Simulation summary

formula  space group  method  result
Cs3EuF7  Cm  r2SCAN shifted to the HSE06 gap  calculated absorption onset energy minus bandgap 0.02 eV; lowest photon energy with direct absorption coefficient α_dir ≥ 10 μm⁻¹ 1.36 eV; α_dir(589 nm) 2.1 per μm; theoretical maximum power conversion efficiency of a 0.5 μm thick solar cell from direct absorption 24.7 %
La3Ag2Ga  P4/mmm  DFT (r2SCAN)  shortest La–Ga bond length 3.25 angstrom; shortest La–Ag bond length 3.29 angstrom
Cs2KNaH4  P2/m  DFT (r2SCAN)  shortest Na–H bond length 2.62 angstrom; shortest K–H bond length 2.79 angstrom; shortest Cs–H bond length 3.02 angstrom
C2H10Ga2Ge4N2O12  P-1  r2SCAN + spin-orbit coupling  r2SCAN E_g w/ SOC 4.45 eV